Simulation summary

Bi2Te3, neutral Vac_Bi center (5-fold site) in a sheet, 30-atom cell by HSE06 -> calculated widest DOS gap near the Fermi level EF 1.013 eV, calculated energy gap between occupied and unoccupied states 1.013 eV, net spin magnetic moment per cell 1 Bohr magnetons, maximum site-projected spin moment 0.381 Bohr magnetons
cubic BaFeO3 [Pm-3m], Mn substituting for Fe, 1 in 7 by r2SCAN (remark: doubtful: the cells may differ in a second way, such as a distortion that only some of them made, so their differences needn't come from the stated change) -> density of electronic states g(E) within roughly 0.4 eV on either side of the Fermi level 0.104 states/eV per atom, DOS spin polarization near EF 41.03 %, maximum site-projected spin moment 3.237 Bohr magnetons